Computed values

| Crystal | Symmetry | System | Functional | Result |
|---|---|---|---|---|
| ScMnCo4Al2 intermetallic | P4/mmm | - | r2SCAN meta-GGA | modulus of rigidity (G) 107 GPa; Young's modulus 258 GPa |
| lead cadmium oxide Pb3CdO4 | P-43n | - | r2SCAN meta-GGA | V/N 18 Å^3/atom |
| CsAlSi7Te12 | P1 | - | DFT (PBEsol) | V/N 44 Å^3/atom |
| Mg3Al4C4S | P63/mmc | - | r2SCAN meta-GGA | magnetization M 0.0 μB/atom |
| yttrium thorium boride YThB5 | P21/c | - | r2SCAN, quasi-harmonic to first order | mean linear thermal expansion coefficient at room temperature from r2SCAN 5.8 ppm/°C; linear thermal expansivity α averaged from 300 K to 1000 K using the r2SCAN meta-GGA 7.6 ppm/°C; r2SCAN Grüneisen parameter γ at room temperature 1.12; r2SCAN thermal pressure coefficient at room temperature 2.37 MPa/K |
| MgSn2As2S2 | R-3m | - | HSE06+D3 | E_form -0.6 eV per atom |
| RuOs3Al12 intermetallic | Amm2 | - | HSE06 hybrid DFT | V/N 17 Å^3/atom |
| Y5Ni4AuSnSb4 | I-4 | temperature: 300 | Boltzmann equation in PET-MAD, on a structure that the potential relaxed and DFT didn't | relative weight of the Wigner coherence term in κ_lat at room temperature (BTE with an ML interatomic potential) 7.00 %; four-phonon scattering fraction for heat-carrying phonons at room temperature (BTE, MLIP) 4.0 %; phonon MFP at 50% of cumulative κL at room temperature from the Boltzmann transport equation with an MLIP 33.7 nm; lattice thermal conductivity along the a axis at room temperature from the Boltzmann transport equation with a machine learning interatomic potential 2.69 W/mK; MLIP-BTE κl ∥ b at room temperature 2.69 W/mK; c-axis κ_lat at room temperature from Boltzmann transport with a machine-learned force field 3.05 W/mK |
| Sc2Pt2GeTe | I-42d | - | r2SCAN with the gap of HSE06, with independent particles | extinction coefficient k of the film at 365 nm 2.45; Re(ñ) of the film at 365 nm 3.37 |
| NaNb3O5F6 | P6322 | - | r2SCANh | E_form -3.1 eV per atom |
| Sr2SiS4 | Fddd | - | r2SCAN+rVV10 | E_form -1.8 eV per atom |
| SnGe2O6 | P-31m | temperature: 300 | Boltzmann equation in PET-MAD, on a structure that the potential relaxed and DFT didn't | relative weight of the Wigner coherence term in κ_lat at room temperature (BTE with an ML interatomic potential) 1.40 %; four-phonon scattering fraction for heat-carrying phonons at room temperature (BTE, MLIP) 2.3 %; phonon MFP at 50% of cumulative κL at room temperature from the Boltzmann transport equation with an MLIP 83.0 nm; lattice thermal conductivity along the a axis at room temperature from the Boltzmann transport equation with a machine learning interatomic potential 28.51 W/mK; MLIP-BTE κl ∥ b at room temperature 28.51 W/mK; c-axis κ_lat at room temperature from Boltzmann transport with a machine-learned force field 29.79 W/mK |
| Th2Mn6NiPtP24 | R-3 | - | r2SCAN meta-GGA | density 6.01 g/cc; energy relative to competing phases 45 meV/atom; E_coh 4.17 eV per atom |
| Cu2In3Sn | P4/nmm | - | r2SCAN meta-GGA | density 7.77 g/cc; E_coh 3.08 eV per atom; total density of states (TDOS) at EF 0.305 per eV per atom |
| potassium nickel cobalt oxide KNi2CoO6 | C2/m | - | r2SCAN+U | bulk modulus B0 76 GPa |
| Al6Sb4Te3 | Cc | - | r2SCAN+rVV10 | V/N 30 Å^3/atom |
| Tl2Mo4O13 | P63 | - | r2SCANh | calculated minimum direct energy gap 2.82 eV; calculated Eg^SOC 2.76 eV; density 5.00 g/cc |
| magnesium aluminum niobium oxide Mg2AlNbO6 | R3 | - | r2SCAN meta-GGA | V/N 10 Å^3/atom |
| Li2MgTiO4 | Pmn21 | - | r2SCAN meta-GGA | hydrostatic charge constant (dh) 8.9 pC/N; minimum principal piezoelectric strain coefficient for a field along the polar axis -11.8 pC/N; maximum shear piezoelectric coefficient 33.5 pC/N; max. thickness-shear k² 27.0 % |
| yttrium cobalt silicide YCo2Si2 | I4/mmm | (001) surface, spin-unpolarized | DFT (PBEsol) | surface energy per unit area 1.9 J/m2 |
| Li8(NO3)6(O2) | P21/c | - | r2SCAN+rVV10 | density 2.43 g/cc; energy relative to competing phases 18 meV/atom; E_coh 4.01 eV per atom |
| barium platinum arsenide Ba3Pt4As4 | Immm | (017) surface | r2SCAN meta-GGA | E_vac − EF 3.5 eV |
| Hg3FeO6 | P-1 | - | r2SCAN meta-GGA | modulus of rigidity (G) 17 GPa; Young's modulus 46 GPa |
| Te2Se4 | P-1 | - | r2SCAN+rVV10 | magnetization M 0.0 μB/atom |